DFT results

Task: estimate the r2SCAN meta-GGA result for the 12 O atoms (those within 4 Å of the defect) at an O vacancy holding one H (charge +1; as H on metal; the missing O was bonded to 1 Ga and 3 Zn; nearest metals Ga at 1.8 Å, Zn at 2.1 Å, Zn at 2.4 Å, Zn at 2.5 Å and In at 3.2 Å) in amorphous indium gallium zinc oxide with an atomic ratio of In:Ga:Zn = 3:2:1 (remark: not checked against measurements; a learned potential made the glass; without the cell's charged background, about 0.2 eV higher per unit of positive charge).
Answer: mean initial-state O 1s core-level shift (CLS) in binding energy vs. the same atoms without the defect 0.09 eV

Task: estimate the r2SCAN meta-GGA result for the 11 O atoms (those within 4 Å of the defect) at interstitial H (charge -1; as H on metal; nearest metals Ga at 1.8 Å, In at 2.0 Å, In at 2.1 Å, Ga at 3.0 Å and Ga at 3.6 Å) in amorphous In-Ga oxide (In:Ga = 1:2) (remark: not checked against measurements; a learned potential made the glass; usually not the lowest form at this charge; without the cell's charged background, about 0.2 eV higher per unit of positive charge).
Answer: mean initial-state O 1s core-level shift (CLS) in binding energy vs. the same atoms without the defect -0.04 eV

Q: What does r2SCAN meta-GGA give for the 14 O atoms (those within 4 Å of the defect) at an O vacancy holding two H (charge 0; as two H on metals; the missing O was bonded to 1 In, 1 Ga and 2 Zn; nearest metals Ga at 1.8 Å, Zn at 2.1 Å, In at 2.4 Å, Zn at 2.6 Å and Ga at 3.3 Å) in amorphous indium gallium zinc oxide with an atomic ratio of In:Ga:Zn = 1:1:4 (remark: not checked against measurements; a learned potential made the glass)?
A: The mean initial-state O 1s core-level shift (CLS) in binding energy vs. the same atoms without the defect is -0.01 eV.

Task: estimate the r2SCAN meta-GGA result for the 12 O atoms (those within 4 Å of the defect) at an O vacancy (charge 0; the missing O was bonded to 3 In and 2 Zn; nearest metals Zn at 1.6 Å, In at 1.9 Å, In at 2.4 Å, Zn at 2.4 Å and In at 2.7 Å) in amorphous In-Zn oxide (In:Zn = 1:2) (remark: not checked against measurements; a learned potential made the glass; includes a lasting rearrangement of the glass).
Answer: mean initial-state O 1s core-level shift (CLS) in binding energy vs. the same atoms without the defect -0.06 eV

Task: estimate the r2SCAN meta-GGA result for the 14 O atoms (those within 4 Å of the defect) at an O vacancy (charge +2; the missing O was bonded to 2 Ga and 1 Zn; nearest metals Zn at 2.2 Å, Ga at 2.9 Å, Ga at 3.4 Å, Ga at 3.4 Å and Zn at 3.4 Å) in amorphous Ga-Zn oxide (Ga:Zn = 2:1) (remark: not checked against measurements; a learned potential made the glass; includes a lasting rearrangement of the glass; without the cell's charged background, about 0.2 eV higher per unit of positive charge).
Answer: mean initial-state O 1s core-level shift (CLS) in binding energy vs. the same atoms without the defect -0.19 eV

Q: What does r2SCAN meta-GGA give for the 96 O atoms in amorphous indium gallium zinc oxide with an atomic ratio of In:Ga:Zn = 5:1:3 (defect-free, quenched sample 6) (remark: not checked against measurements; a learned potential made the glass)?
A: The average initial-state chemical shift in O 1s binding energy for the 20 atoms coordinated to 3 In and 1 Zn, with respect to the mean over all oxygen atoms is 0.11 eV, the mean O 1s core-level binding-energy shift in the initial-state approximation for the 8 sites bonded to 4 In, with respect to the mean of all O sites is 0.11 eV, the average initial-state chemical shift in O 1s binding energy for the 3 atoms coordinated to 4 In and 1 Zn, with respect to the mean over all oxygen atoms is 0.05 eV, the average initial-state chemical shift in O 1s binding energy for the 3 atoms coordinated to 1 In and 2 Ga, with respect to the mean over all oxygen atoms is -0.07 eV, the average O 1s binding energy of the 4 atoms bound to 1 In, 1 Ga and 1 Zn relative to that of all O atoms (initial-state approximation) is -0.13 eV and the average O 1s binding energy of the 5 atoms bound to 1 In, 1 Ga and 2 Zn relative to that of all O atoms (initial-state approximation) is 0.12 eV.

Q: What does r2SCAN meta-GGA give for the 12 O atoms (those within 4 Å of the defect) at an O vacancy (charge +2; the missing O was bonded to 2 Ga and 1 Zn; nearest metals Zn at 2.0 Å, Ga at 2.2 Å, Ga at 2.9 Å, Zn at 3.3 Å and Ga at 3.5 Å) in a-Ga-Zn-O (cation ratio Ga:Zn = 1:1) (remark: not checked against measurements; a learned potential made the glass; without the cell's charged background, about 0.2 eV higher per unit of positive charge)?
A: The mean initial-state O 1s core-level shift (CLS) in binding energy vs. the same atoms without the defect is 0.21 eV.

Q: What does r2SCAN meta-GGA give for the 12 O atoms (those within 4 Å of the defect) at an O vacancy (charge +2; the missing O was bonded to 2 In and 1 Zn; nearest metals Zn at 2.1 Å, In at 2.5 Å, In at 2.5 Å, Zn at 2.6 Å and In at 3.4 Å) in a-In-Zn-O (cation ratio In:Zn = 5:1) (remark: not checked against measurements; a learned potential made the glass; without the cell's charged background, about 0.2 eV higher per unit of positive charge)?
A: The mean initial-state O 1s core-level shift (CLS) in binding energy vs. the same atoms without the defect is 0.09 eV.